Simulation summary

An O atom (bonded to 2 In and 1 Ga; 2.33 Å from the defect) at an O vacancy holding two H (charge +2; as one H on metal and a hydroxyl; the missing O was bonded to 3 In and 1 Zn; nearest metals In at 1.8 Å, Zn at 2.0 Å, In at 2.4 Å, In at 2.6 Å and Ga at 3.5 Å) in InGaZnO₄ in the amorphous phase was studied in r2SCAN (remark: not checked against measurements; a learned potential made the glass; includes a lasting rearrangement of the glass; without the cell's charged background, about 0.2 eV higher per unit of positive charge; with the core hole its sign may differ), where its initial-state O 1s binding-energy shift (relative to its element's mean in the defect-free film) equals -0.01 eV and its initial-state O 1s binding-energy shift (relative to the same atom without the defect) equals 0.36 eV.